Computed values

| formula | space group | case | theory | remark | result |
|---|---|---|---|---|---|
| beta-Si<sub>3</sub>N<sub>4</sub> | #176 | Ge<sub>N</sub>, nitrogen site having 3 silicon neighbours, mean distance 1.74 Å, excess of spin-up over spin-down worth 0 μB at charge +3 and 1 μB at charge +2, charge +2 relaxed to a metastable form | HISS | it has rearranged away from the named sites; one charge is never the lowest (negative U); such values missed their lab check | Franck–Condon shift d<sub>FC</sub> in charge state +3, from the geometry of charge state +2 1.18 eV; mean number of phonons emitted (Huang–Rhys factor) on relaxing in charge state +3 from the charge +2 geometry 54; effective harmonic phonon energy of the q = +3 potential energy curve in the +3/+2 configuration coordinate diagram 18 meV; Franck–Condon shift d<sub>FC</sub> in charge state +2, from the geometry of charge state +3 1.49 eV; mean number of phonons emitted (Huang–Rhys factor) on relaxing in charge state +2 from the charge +3 geometry 51; effective harmonic phonon energy of the q = +2 potential energy curve in the +3/+2 configuration coordinate diagram 26 meV |
| monoclinic HfO<sub>2</sub> | #14 | Ta<sub>Hf</sub>, μ<sub>tot</sub>(q = +1) = 0 μB, μ<sub>tot</sub>(q = 0) = 1 μB | DFT (r2SCAN) | from an extrapolated curve; such values missed their lab check | Franck–Condon shift d<sub>FC</sub> in charge state 0, from the geometry of charge state +1 0.72 eV; mean number of phonons emitted (Huang–Rhys factor) on relaxing in charge state 0 from the charge +1 geometry 13 |
| wurtzite GaN | P63mc | interstitial Ni, net spin 1 μB at charge +1 and 0 μB at charge 0 | HISS | such values missed their lab check | Franck–Condon shift d<sub>FC</sub> in charge state +1, from the geometry of charge state 0 0.98 eV; mean number of phonons emitted (Huang–Rhys factor) on relaxing in charge state +1 from the charge 0 geometry 38; effective harmonic phonon energy of the q = +1 potential energy curve in the +1/0 configuration coordinate diagram 23 meV; Franck–Condon shift d<sub>FC</sub> in charge state 0, from the geometry of charge state +1 0.87 eV; mean number of phonons emitted (Huang–Rhys factor) on relaxing in charge state 0 from the charge +1 geometry 30; effective harmonic phonon energy of the q = 0 potential energy curve in the +1/0 configuration coordinate diagram 26 meV |
| diamond cubic Si | Fd-3m | S on Si's site, net spin 1 μB at charge +1 and 0 μB at charge 0 | hybrid DFT (HSE06) | such values missed their lab check | Franck–Condon shift d<sub>FC</sub> in charge state +1, from the geometry of charge state 0 0.02 eV; mean number of phonons emitted (Huang–Rhys factor) on relaxing in charge state +1 from the charge 0 geometry 0.55; effective harmonic phonon energy of the q = +1 potential energy curve in the +1/0 configuration coordinate diagram 36 meV; Franck–Condon shift d<sub>FC</sub> in charge state 0, from the geometry of charge state +1 0.02 eV; mean number of phonons emitted (Huang–Rhys factor) on relaxing in charge state 0 from the charge +1 geometry 0.54; effective harmonic phonon energy of the q = 0 potential energy curve in the +1/0 configuration coordinate diagram 36 meV |